DFT results

rock-salt AlAs (Fm-3m), +1.5% biaxial strain in the (001) plane by GFN1-xTB (tight binding) → total energy per atom referenced to zero strain 5.311 meV/atom, mean in-plane normal stress in the tension-positive convention 3.045 GPa
LaYNi10 (Pmmm) by PBE → formation energy per atom -0.30 eV per atom
Be$_{12}$Zr (#139) by PET-OMAD-S (machine-learned potential) → C44 108.2 GPa
HfTi2SiO8 (C2/m) by SevenNet-0+D3(BJ) (machine-learned potential) → volume per atom 10.3 Å³/atom